Relaxed structures from a DFT study of Mn substituting for Si at the coincidence interface of Si-terminated CoSi2(111) with Ru(0001)

They can include metastable forms and reference structures, such as a clean host or a free molecule. Learned potentials proposed many of the starting structures, and made any amorphous part.

A periodic cell (Co35MnRu52Si69, net moment 2.3 μB), relaxed in r2SCAN with the first 34 atoms held:
157
Lattice="9.3964 3.255 0 -7.5171 6.51 0 5.6379 -1.085 23.7908" pbc="T T T"
Ru 3.912 2.855 18.976
Ru 2.38 4.944 18.976
Ru 4.955 5.226 18.976
Ru 8.289 0.727 19.127
Ru 1.214 2.445 19.085
Ru 6.659 3.095 19.085
Ru 12.126 3.571 19.127
Ru 7.745 5.472 19.127
Ru 3.374 7.486 19.085
Ru 5.478 0.576 19.239
Ru -0.377 4.727 19.239
Ru 6.146 7.722 19.239
Ru 9.387 3.257 19.702
Si 7.393 1.989 21.032
Si 11.482 2.164 21.032
Si -1.889 5.427 21.043
Si 9.285 5.617 21.032
Si 3.792 1.95 21.06
Si 1.656 5.5 21.06
Si 5.798 5.575 21.06
Co 3.749 4.342 21.362
Co 9.461 1.158 21.522
Co 7.531 4.242 21.522
Co 11.167 4.371 21.522
Co 5.596 1.034 21.928
Co -0.04 4.396 21.928
Co 5.69 7.596 21.928
Si 1.897 3.27 22.482
Si 5.603 3.274 22.482
Si 9.387 3.257 22.494
Si 3.747 6.482 22.482
Si 7.528 0.05 22.628
Si 13.093 3.25 22.628
Si 7.539 6.47 22.628
Si -1.887 5.417 0.128
Si 3.773 2.174 0.174
Si 1.872 5.393 0.174
Si 5.607 5.427 0.176
Si -0.008 2.16 0.371
Si -5.642 5.416 0.368
Si -0.004 8.666 0.367
Co -3.721 4.315 0.979
Co 3.746 4.326 0.968
Co -0.019 4.375 0.978
Co -1.918 7.55 0.979
Co 1.915 1.1 1.083
Co 7.468 4.349 1.077
Co 1.875 7.535 1.082
Si 5.598 3.219 1.79
Si 9.39 3.24 1.823
Si -1.87 3.264 1.822
Si 1.864 3.279 1.805
Si -3.751 6.468 1.822
Si -0.033 6.495 1.828
Si 3.786 6.478 1.794
Si -3.745 4.309 3.312
Si 0.001 4.318 3.31
Si 3.739 4.306 3.297
Si -1.881 7.575 3.312
Si 1.891 1.057 3.37
Si 7.514 4.323 3.36
Si 1.875 7.56 3.368
Co -1.865 3.233 4.12
Co 1.863 3.226 4.115
Co 5.621 3.243 4.088
Co 9.391 3.24 4.107
Co -3.735 6.478 4.122
Co -0.012 6.465 4.129
Co 3.768 6.461 4.089
Si 7.502 2.137 4.819
Si 3.764 8.641 4.811
Si 0.007 2.139 4.928
Si 3.757 2.145 4.877
Si -1.875 5.397 4.926
Si 1.881 5.387 4.893
Si 5.632 5.397 4.896
Si -1.887 3.223 6.334
Si 1.881 3.197 6.409
Si 9.388 3.198 6.374
Si 5.618 3.256 6.375
Si 0.004 6.385 6.429
Si 3.763 6.436 6.383
Si -3.711 6.488 6.409
Co 7.461 2.051 7.096
Co 3.774 8.621 7.082
Co 3.804 2.166 7.203
Co 1.925 5.331 7.231
Co -0.023 2.13 7.28
Co -1.88 5.341 7.298
Co 5.647 5.429 7.269
Si 1.91 1.039 7.781
Si 7.511 4.183 7.777
Si 1.878 7.539 7.832
Si 5.594 1.035 8.029
Si 5.554 7.613 7.981
Si 0.123 4.335 8.107
Si 3.784 4.306 8.069
Mn -1.817 3.216 8.755
Si 7.48 2.087 9.347
Si 3.759 8.663 9.337
Si 3.66 2.197 9.504
Si 1.912 5.379 9.549
Si 5.543 5.368 9.581
Si -1.898 5.547 9.585
Co 1.651 1.081 9.958
Co 7.632 4.277 9.969
Co 1.892 7.612 10.067
Co 5.747 7.575 10.436
Co 5.477 1.09 10.501
Co -0.071 4.521 10.509
Co 3.759 4.32 10.646
Si 1.613 3.076 10.922
Si 3.722 6.747 10.945
Si 3.391 0.079 10.959
Si 5.969 3.239 10.964
Si 9.366 3.208 10.998
Si 0.061 6.726 10.976
Si 7.697 6.213 11.092
Ru -1.909 5.453 12.337
Ru 1.36 0.986 12.711
Ru 7.857 3.996 12.72
Ru 2.02 8.099 12.764
Ru 4.115 1.211 12.911
Ru 6.713 1.461 12.873
Ru -0.212 3.243 12.884
Ru 0.837 5.613 12.911
Ru 6.252 6.261 12.92
Ru 4.768 8.381 12.853
Ru 2.542 3.469 12.997
Ru 5.112 3.752 13.013
Ru 3.58 5.839 13.023
Ru 2.735 0.251 14.908
Ru 1.131 2.45 14.944
Ru 6.705 3.026 14.937
Ru 9.384 3.269 14.863
Ru 7.8 5.535 14.921
Ru 0.701 7.275 14.922
Ru 3.429 7.578 14.942
Ru 5.505 0.462 14.959
Ru 3.914 2.71 15.022
Ru -0.497 4.781 14.96
Ru 2.237 5.013 15.028
Ru 5.078 5.306 15.032
Ru 6.233 7.822 14.962
Ru 9.506 1.729 17.042
Ru 2.414 3.379 16.967
Ru 5.253 3.672 16.967
Ru 7.992 3.929 17.035
Ru 10.656 4.132 17.04
Ru 3.572 5.987 16.966
Ru 4.069 1.124 17.053
Ru 6.791 1.431 17.078
Ru -0.301 3.17 17.079
Ru -1.891 5.432 17.132
Ru 0.793 5.679 17.055
Ru 6.374 6.241 17.055
Ru 4.753 8.446 17.078

A periodic cell (Co35MnRu52Si69, net moment 2.6 μB), relaxed in r2SCAN with the first 34 atoms held:
157
Lattice="9.3964 3.255 0 -7.5171 6.51 0 5.6379 -1.085 23.7908" pbc="T T T"
Ru 3.912 2.855 18.976
Ru 2.38 4.944 18.976
Ru 4.955 5.226 18.976
Ru 8.289 0.727 19.127
Ru 1.214 2.445 19.085
Ru 6.659 3.095 19.085
Ru 12.126 3.571 19.127
Ru 7.745 5.472 19.127
Ru 3.374 7.486 19.085
Ru 5.478 0.576 19.239
Ru -0.377 4.727 19.239
Ru 6.146 7.722 19.239
Ru 9.387 3.257 19.702
Si 7.393 1.989 21.032
Si 11.482 2.164 21.032
Si -1.889 5.427 21.043
Si 9.285 5.617 21.032
Si 3.792 1.95 21.06
Si 1.656 5.5 21.06
Si 5.798 5.575 21.06
Co 3.749 4.342 21.362
Co 9.461 1.158 21.522
Co 7.531 4.242 21.522
Co 11.167 4.371 21.522
Co 5.596 1.034 21.928
Co -0.04 4.396 21.928
Co 5.69 7.596 21.928
Si 1.897 3.27 22.482
Si 5.603 3.274 22.482
Si 9.387 3.257 22.494
Si 3.747 6.482 22.482
Si 7.528 0.05 22.628
Si 13.093 3.25 22.628
Si 7.539 6.47 22.628
Si -1.88 5.431 0.124
Si 3.782 2.188 0.173
Si 1.882 5.406 0.174
Si 5.618 5.443 0.175
Si 0.003 2.176 0.366
Si -5.633 5.435 0.366
Si 0.005 8.68 0.367
Co -3.713 4.336 0.975
Co 3.762 4.345 0.967
Co -0.009 4.391 0.972
Co -1.91 7.566 0.98
Co 1.926 1.118 1.084
Co 7.479 4.363 1.074
Co 1.887 7.552 1.081
Si 5.612 3.236 1.791
Si -1.86 3.283 1.806
Si 1.879 3.301 1.792
Si 9.402 3.26 1.818
Si -3.74 6.49 1.832
Si -0.021 6.515 1.824
Si 3.8 6.499 1.798
Si -3.734 4.352 3.305
Si 0.023 4.353 3.301
Si 3.774 4.351 3.297
Si -1.863 7.603 3.313
Si 1.922 1.093 3.369
Si 7.535 4.359 3.354
Si 1.901 7.596 3.368
Co -1.859 3.281 4.09
Co 1.903 3.272 4.094
Co 5.648 3.273 4.09
Co 9.422 3.274 4.101
Co -3.715 6.51 4.141
Co 0.01 6.5 4.12
Co 3.795 6.51 4.098
Si 7.534 2.172 4.811
Si 3.785 8.683 4.846
Si 0.034 2.187 4.86
Si 3.782 2.181 4.881
Si -1.852 5.436 4.931
Si 1.912 5.435 4.882
Si 5.654 5.429 4.893
Si -1.862 3.249 6.293
Si 1.92 3.262 6.392
Si 5.652 3.278 6.383
Si 9.437 3.277 6.378
Si -3.674 6.547 6.433
Si 0.037 6.461 6.413
Si 3.82 6.526 6.399
Co 7.522 2.122 7.083
Co 3.807 8.726 7.139
Co 0.006 2.236 7.19
Co 3.813 2.224 7.207
Co 1.979 5.41 7.207
Co -1.837 5.378 7.266
Co 5.689 5.458 7.263
Si 7.557 4.222 7.792
Si 1.925 7.611 7.835
Si 1.93 1.125 7.909
Si 5.661 1.056 8.003
Si 3.811 4.35 8.048
Si 0.132 4.459 8.025
Si 5.595 7.689 8.006
Mn -1.847 3.303 8.703
Si 7.559 2.115 9.34
Si 0.137 2.112 9.432
Si 3.85 8.727 9.413
Si 3.852 2.2 9.492
Si 1.952 5.425 9.519
Si 5.553 5.319 9.573
Co 7.593 4.314 10.017
Co 1.972 7.653 10.067
Co 1.977 1.115 10.22
Co 5.679 1.04 10.381
Co -0.043 4.442 10.395
Co 5.779 7.492 10.407
Co 3.772 4.309 10.653
Si 1.694 3.219 10.941
Si 9.42 3.254 10.943
Si -3.746 6.416 10.87
Si 3.779 6.726 10.939
Si 5.937 3.156 10.962
Si 0.165 6.687 10.958
Si 7.652 6.311 11.09
Ru -1.898 5.447 12.319
Ru 7.867 3.979 12.727
Ru 1.299 0.952 12.819
Ru 1.999 8.111 12.755
Ru 4.778 8.39 12.844
Ru 4.052 1.171 12.862
Ru 6.723 1.435 12.854
Ru -0.237 3.223 12.901
Ru 0.822 5.576 12.918
Ru 6.244 6.238 12.937
Ru 2.525 3.456 13.032
Ru 5.1 3.735 13.009
Ru 3.572 5.827 13.021
Ru 2.73 0.243 14.915
Ru 5.489 0.453 14.928
Ru 6.694 3.006 14.926
Ru 9.364 3.25 14.881
Ru 7.791 5.517 14.928
Ru 0.694 7.256 14.92
Ru 3.422 7.57 14.931
Ru 1.112 2.444 14.969
Ru 3.924 2.681 15.02
Ru -0.506 4.766 14.98
Ru 2.232 5.012 15.034
Ru 5.063 5.295 15.033
Ru 6.22 7.816 14.959
Ru 9.5 1.714 17.041
Ru 2.42 3.373 16.968
Ru 5.25 3.662 16.965
Ru 7.98 3.919 17.038
Ru 3.57 5.987 16.968
Ru 4.069 1.114 17.054
Ru 6.784 1.423 17.074
Ru -0.311 3.165 17.083
Ru 10.646 4.122 17.055
Ru -1.898 5.431 17.125
Ru 0.787 5.674 17.056
Ru 6.368 6.233 17.054
Ru 4.747 8.44 17.075

A periodic cell (Co35MnRu52Si69, net moment 4 μB), relaxed in r2SCAN with the first 34 atoms held:
157
Lattice="9.3964 3.255 0 -7.5171 6.51 0 5.6379 -1.085 23.7908" pbc="T T T"
Ru 3.912 2.855 18.976
Ru 2.38 4.944 18.976
Ru 4.955 5.226 18.976
Ru 8.289 0.727 19.127
Ru 1.214 2.445 19.085
Ru 6.659 3.095 19.085
Ru 12.126 3.571 19.127
Ru 7.745 5.472 19.127
Ru 3.374 7.486 19.085
Ru 5.478 0.576 19.239
Ru -0.377 4.727 19.239
Ru 6.146 7.722 19.239
Ru 9.387 3.257 19.702
Si 7.393 1.989 21.032
Si 11.482 2.164 21.032
Si -1.889 5.427 21.043
Si 9.285 5.617 21.032
Si 3.792 1.95 21.06
Si 1.656 5.5 21.06
Si 5.798 5.575 21.06
Co 3.749 4.342 21.362
Co 9.461 1.158 21.522
Co 7.531 4.242 21.522
Co 11.167 4.371 21.522
Co 5.596 1.034 21.928
Co -0.04 4.396 21.928
Co 5.69 7.596 21.928
Si 1.897 3.27 22.482
Si 5.603 3.274 22.482
Si 9.387 3.257 22.494
Si 3.747 6.482 22.482
Si 7.528 0.05 22.628
Si 13.093 3.25 22.628
Si 7.539 6.47 22.628
Si -1.86 5.44 0.132
Si 3.8 2.197 0.177
Si 1.901 5.417 0.177
Si 5.64 5.454 0.182
Si 0.026 2.187 0.37
Si -5.604 5.442 0.371
Si 0.033 8.695 0.373
Co -3.68 4.344 0.993
Co 0.012 4.403 0.98
Co 3.787 4.361 0.969
Co -1.884 7.58 0.984
Co 1.951 1.124 1.087
Co 7.508 4.378 1.088
Co 1.915 7.565 1.089
Si -1.825 3.295 1.844
Si 1.909 3.312 1.783
Si 5.64 3.252 1.799
Si 9.434 3.274 1.842
Si -3.709 6.503 1.843
Si 0.007 6.53 1.829
Si 3.832 6.517 1.812
Si -3.672 4.371 3.339
Si 0.076 4.379 3.316
Si 3.833 4.38 3.299
Si -1.805 7.622 3.323
Si 1.97 1.113 3.376
Si 7.591 4.382 3.379
Si 1.958 7.634 3.378
Co -1.781 3.299 4.15
Co 1.967 3.296 4.068
Co 5.699 3.292 4.1
Co 9.482 3.301 4.141
Co 0.078 6.536 4.131
Co 3.842 6.539 4.116
Co -3.662 6.543 4.156
Si 7.588 2.207 4.844
Si 0.096 2.216 4.905
Si 3.854 2.208 4.914
Si -1.788 5.461 4.929
Si 1.969 5.463 4.899
Si 5.728 5.464 4.886
Si 3.851 8.71 4.887
Si 2.024 3.304 6.295
Si -1.736 3.317 6.443
Si 5.735 3.314 6.4
Si 9.524 3.319 6.424
Si 0.129 6.53 6.421
Si -3.608 6.587 6.448
Si 3.875 6.552 6.413
Co 7.606 2.204 7.131
Co 5.777 5.502 7.204
Co 3.918 8.722 7.201
Co 0.208 2.278 7.258
Co 3.859 2.273 7.294
Co 2.019 5.394 7.263
Co -1.759 5.488 7.267
Si 1.996 7.634 7.85
Si 7.665 4.396 7.87
Si 2.023 1.062 7.959
Si 5.75 1.131 8.027
Si 0.061 4.453 8.022
Si 3.999 4.464 8.021
Si 5.785 7.639 8.046
Mn 2.046 3.335 8.869
Si 7.641 2.195 9.373
Si 5.745 5.464 9.523
Si 3.945 8.831 9.469
Si 0.084 2.203 9.56
Si 4.049 2.227 9.614
Si -1.655 5.423 9.57
Si 2.068 5.599 9.587
Co 7.646 4.352 10.097
Co 2.066 7.776 10.072
Co 2.068 1.321 10.394
Co 5.852 7.614 10.442
Co 5.792 1.021 10.452
Co 0.267 4.392 10.529
Co 3.89 4.396 10.532
Si 3.811 -0.013 10.923
Si 3.857 6.765 10.94
Si 5.995 3.222 10.976
Si 9.496 3.33 10.978
Si 7.717 6.431 10.975
Si 0.318 6.746 11.008
Ru -1.925 5.444 12.434
Ru 2.372 3.392 12.828
Ru 7.854 3.941 12.77
Ru 1.981 8.103 12.755
Ru 4.009 1.204 12.871
Ru 6.724 1.444 12.874
Ru -0.277 3.205 12.916
Ru 10.687 4.186 12.875
Ru 0.819 5.552 12.941
Ru 6.267 6.221 12.881
Ru 4.748 8.377 12.855
Ru 5.054 3.733 12.981
Ru 3.557 5.79 12.979
Ru 2.724 0.227 14.925
Ru 5.483 0.458 14.934
Ru 6.658 2.994 14.932
Ru 9.342 3.23 14.903
Ru 7.767 5.503 14.927
Ru 0.692 7.254 14.931
Ru 3.405 7.548 14.923
Ru 6.214 7.799 14.925
Ru 1.106 2.452 14.95
Ru 3.838 2.717 14.969
Ru -0.527 4.753 14.977
Ru 2.237 4.953 14.987
Ru 5.059 5.298 14.997
Ru 5.219 3.662 16.949
Ru 4.064 1.134 17.039
Ru 9.497 1.705 17.043
Ru 2.404 3.37 16.969
Ru 7.963 3.913 17.039
Ru 0.796 5.664 17.04
Ru 3.562 5.967 16.952
Ru 6.358 6.231 17.045
Ru 6.777 1.416 17.073
Ru -0.318 3.157 17.076
Ru 10.638 4.123 17.05
Ru -1.913 5.428 17.119
Ru 4.746 8.426 17.076

A periodic cell (Co35MnRu52Si69, net moment 4.3 μB), relaxed in r2SCAN with the first 34 atoms held:
157
Lattice="9.3964 3.255 0 -7.5171 6.51 0 5.6379 -1.085 23.7908" pbc="T T T"
Ru 3.912 2.855 18.976
Ru 2.38 4.944 18.976
Ru 4.955 5.226 18.976
Ru 8.289 0.727 19.127
Ru 1.214 2.445 19.085
Ru 6.659 3.095 19.085
Ru 12.126 3.571 19.127
Ru 7.745 5.472 19.127
Ru 3.374 7.486 19.085
Ru 5.478 0.576 19.239
Ru -0.377 4.727 19.239
Ru 6.146 7.722 19.239
Ru 9.387 3.257 19.702
Si 7.393 1.989 21.032
Si 11.482 2.164 21.032
Si -1.889 5.427 21.043
Si 9.285 5.617 21.032
Si 3.792 1.95 21.06
Si 1.656 5.5 21.06
Si 5.798 5.575 21.06
Co 3.749 4.342 21.362
Co 9.461 1.158 21.522
Co 7.531 4.242 21.522
Co 11.167 4.371 21.522
Co 5.596 1.034 21.928
Co -0.04 4.396 21.928
Co 5.69 7.596 21.928
Si 1.897 3.27 22.482
Si 5.603 3.274 22.482
Si 9.387 3.257 22.494
Si 3.747 6.482 22.482
Si 7.528 0.05 22.628
Si 13.093 3.25 22.628
Si 7.539 6.47 22.628
Si -1.888 5.43 0.127
Si 3.772 2.187 0.172
Si 1.871 5.405 0.173
Si 5.609 5.441 0.173
Si -0.01 2.177 0.365
Si -5.644 5.433 0.366
Si -0.005 8.683 0.365
Co -3.722 4.332 0.975
Co 3.75 4.343 0.963
Co -0.022 4.391 0.976
Co -1.919 7.566 0.976
Co 1.912 1.116 1.079
Co 7.467 4.366 1.078
Co 1.874 7.551 1.079
Si 5.598 3.236 1.789
Si -1.873 3.283 1.818
Si 1.865 3.298 1.788
Si 9.389 3.259 1.817
Si -3.752 6.487 1.816
Si -0.036 6.515 1.82
Si 3.786 6.496 1.788
Si -3.76 4.346 3.309
Si 3.753 4.346 3.291
Si -0.007 4.355 3.311
Si -1.886 7.602 3.31
Si 1.885 1.095 3.363
Si 7.509 4.357 3.363
Si 1.87 7.596 3.364
Co -1.888 3.276 4.112
Co 1.881 3.274 4.08
Co 5.621 3.266 4.081
Co 9.393 3.264 4.099
Co -3.75 6.514 4.109
Co -0.015 6.511 4.117
Co 3.758 6.502 4.08
Si -0.002 2.185 4.834
Si 7.503 2.18 4.834
Si 3.759 8.677 4.827
Si 3.755 2.18 4.882
Si -1.884 5.432 4.901
Si 1.874 5.429 4.885
Si 5.63 5.431 4.885
Si -1.917 3.282 6.403
Si 1.901 3.269 6.377
Si 5.621 3.291 6.38
Si 9.406 3.272 6.381
Si -3.725 6.544 6.4
Si 0 6.49 6.41
Si 3.741 6.49 6.378
Co -0.011 2.233 7.12
Co 7.482 2.16 7.119
Co 3.813 8.664 7.108
Co 3.784 2.211 7.194
Co -1.877 5.436 7.23
Co 1.888 5.394 7.221
Co 5.589 5.45 7.224
Si 1.887 1.106 7.846
Si 7.506 4.348 7.827
Si 1.885 7.605 7.816
Si 5.601 1.088 8.048
Si 0.004 4.382 8.026
Si 5.673 7.585 8.018
Si 3.752 4.337 8.094
Si 3.862 8.667 9.342
Si 7.479 2.121 9.36
Si -0.057 2.252 9.356
Si -1.868 5.423 9.49
Si 5.603 5.427 9.512
Si 1.905 5.455 9.508
Mn 3.744 2.216 9.628
Co 1.934 7.724 10.037
Co 1.7 1.023 10.08
Co 7.545 4.295 10.056
Co 5.646 0.962 10.502
Co -0.016 4.474 10.487
Co 5.754 7.572 10.478
Co 3.747 4.451 10.656
Si 3.536 0.008 10.948
Si 1.672 3.083 10.942
Si 5.845 3.175 10.925
Si 9.334 3.255 11.036
Si 7.623 6.331 10.967
Si 0.196 6.729 10.991
Si 3.704 6.787 10.961
Ru -1.889 5.421 12.346
Ru 1.339 0.959 12.769
Ru 7.843 3.968 12.768
Ru 2.011 8.084 12.751
Ru 4.119 1.203 12.882
Ru 6.728 1.443 12.881
Ru -0.253 3.213 12.875
Ru 0.838 5.574 12.928
Ru 6.285 6.239 12.914
Ru 4.776 8.375 12.865
Ru 2.538 3.461 13.01
Ru 5.116 3.744 13.011
Ru 3.581 5.834 13.03
Ru 2.746 0.246 14.914
Ru 1.12 2.45 14.945
Ru 6.696 3.006 14.947
Ru 9.381 3.255 14.877
Ru 7.8 5.521 14.926
Ru 0.702 7.259 14.926
Ru 3.428 7.571 14.942
Ru 5.503 0.454 14.95
Ru 3.92 2.699 15.02
Ru -0.499 4.758 14.968
Ru 2.245 5.007 15.034
Ru 5.082 5.307 15.029
Ru 6.231 7.809 14.957
Ru 9.506 1.719 17.042
Ru 2.418 3.371 16.967
Ru 5.249 3.67 16.965
Ru 7.99 3.921 17.04
Ru 10.658 4.131 17.04
Ru 3.577 5.985 16.968
Ru 4.072 1.119 17.054
Ru 6.79 1.422 17.082
Ru -0.304 3.163 17.083
Ru -1.893 5.428 17.125
Ru 0.794 5.673 17.057
Ru 6.375 6.236 17.055
Ru 4.753 8.442 17.081

A periodic cell (Co35MnRu52Si69, net moment 2.8 μB), relaxed in r2SCAN with the first 34 atoms held:
157
Lattice="9.3964 3.255 0 -7.5171 6.51 0 5.6379 -1.085 23.7908" pbc="T T T"
Ru 3.912 2.855 18.976
Ru 2.38 4.944 18.976
Ru 4.955 5.226 18.976
Ru 8.289 0.727 19.127
Ru 1.214 2.445 19.085
Ru 6.659 3.095 19.085
Ru 12.126 3.571 19.127
Ru 7.745 5.472 19.127
Ru 3.374 7.486 19.085
Ru 5.478 0.576 19.239
Ru -0.377 4.727 19.239
Ru 6.146 7.722 19.239
Ru 9.387 3.257 19.702
Si 7.393 1.989 21.032
Si 11.482 2.164 21.032
Si -1.889 5.427 21.043
Si 9.285 5.617 21.032
Si 3.792 1.95 21.06
Si 1.656 5.5 21.06
Si 5.798 5.575 21.06
Co 3.749 4.342 21.362
Co 9.461 1.158 21.522
Co 7.531 4.242 21.522
Co 11.167 4.371 21.522
Co 5.596 1.034 21.928
Co -0.04 4.396 21.928
Co 5.69 7.596 21.928
Si 1.897 3.27 22.482
Si 5.603 3.274 22.482
Si 9.387 3.257 22.494
Si 3.747 6.482 22.482
Si 7.528 0.05 22.628
Si 13.093 3.25 22.628
Si 7.539 6.47 22.628
Si -1.894 5.441 0.131
Si 3.765 2.197 0.177
Si 1.867 5.415 0.179
Si 5.601 5.45 0.177
Si -0.017 2.191 0.368
Si -5.655 5.449 0.37
Si -0.016 8.694 0.37
Co -3.735 4.347 0.978
Co -0.027 4.407 0.983
Co 3.742 4.353 0.974
Co -1.928 7.579 0.987
Co 1.902 1.133 1.087
Co 7.459 4.377 1.082
Co 1.865 7.566 1.087
Si -1.883 3.299 1.811
Si 1.854 3.313 1.812
Si 5.59 3.251 1.81
Si 9.377 3.275 1.834
Si -3.765 6.505 1.832
Si -0.044 6.532 1.839
Si 3.775 6.512 1.802
Si -3.779 4.376 3.312
Si -0.021 4.379 3.319
Si 3.729 4.366 3.306
Si -1.903 7.633 3.326
Si 1.867 1.12 3.376
Si 7.486 4.379 3.366
Si 1.853 7.623 3.381
Co -1.909 3.303 4.096
Co 1.854 3.295 4.119
Co 5.602 3.297 4.119
Co 9.366 3.301 4.125
Co -3.765 6.543 4.138
Co -0.035 6.536 4.142
Co 3.747 6.526 4.101
Si 3.735 8.707 4.837
Si -0.026 2.217 4.884
Si 3.733 2.209 4.905
Si 7.482 2.201 4.873
Si -1.903 5.468 4.926
Si 1.859 5.461 4.903
Si 5.606 5.459 4.916
Si -1.937 3.315 6.311
Si 1.857 3.29 6.415
Si 5.587 3.337 6.412
Si 9.341 3.322 6.408
Si -0.025 6.519 6.438
Si 3.745 6.545 6.4
Si -3.748 6.582 6.431
Co 3.725 8.751 7.115
Co 3.758 2.248 7.245
Co 7.435 2.18 7.176
Co -0.097 2.292 7.221
Co 1.91 5.443 7.234
Co -1.905 5.418 7.29
Co 5.629 5.51 7.3
Si 1.83 1.155 7.879
Si 7.481 4.286 7.901
Si 1.853 7.646 7.861
Si 0.074 4.465 8.02
Si 5.51 7.711 7.955
Si 5.591 1.112 8.052
Si 3.75 4.393 8.091
Mn -1.938 3.311 8.82
Si 7.487 2.242 9.441
Si 3.762 8.744 9.383
Si 0.022 2.207 9.516
Si 3.737 2.249 9.539
Si 1.863 5.453 9.553
Si -1.901 5.588 9.6
Si 5.466 5.429 9.654
Co 1.847 1.115 10.116
Co 1.871 7.696 10.087
Co 7.487 4.476 10.205
Co -0.103 4.441 10.426
Co 5.712 7.61 10.381
Co 5.566 1.118 10.507
Co 3.685 4.366 10.673
Si 3.562 0.014 10.97
Si 1.662 3.173 10.976
Si 5.82 3.265 10.967
Si 9.364 3.302 10.957
Si 0.086 6.696 10.967
Si 3.689 6.811 10.975
Ru -1.887 5.396 12.357
Ru 1.352 0.936 12.771
Ru -0.312 3.166 12.814
Ru 7.887 3.906 12.818
Ru 6.389 6.17 12.797
Ru 2.014 8.103 12.761
Ru 4.798 8.334 12.841
Ru 4.128 1.19 12.923
Ru 6.733 1.44 12.889
Ru 0.843 5.553 12.891
Ru 2.552 3.445 13.039
Ru 5.107 3.724 13.044
Ru 3.587 5.813 13.02
Ru 2.752 0.226 14.914
Ru 1.096 2.447 14.924
Ru 9.397 3.235 14.887
Ru -0.49 4.728 14.925
Ru 7.801 5.507 14.891
Ru 0.709 7.237 14.914
Ru 3.437 7.558 14.931
Ru 6.257 7.771 14.905
Ru 5.513 0.451 14.964
Ru 3.924 2.679 15.045
Ru 6.699 2.99 14.964
Ru 2.245 5.005 15.025
Ru 5.119 5.338 14.989
Ru 9.514 1.705 17.036
Ru 2.409 3.366 16.963
Ru 5.248 3.685 16.963
Ru 7.997 3.915 17.041
Ru 10.664 4.127 17.039
Ru 3.59 5.976 16.957
Ru 6.385 6.238 17.049
Ru 4.075 1.105 17.058
Ru 6.798 1.414 17.082
Ru -0.303 3.159 17.076
Ru -1.886 5.413 17.109
Ru 0.792 5.663 17.051
Ru 4.765 8.428 17.071
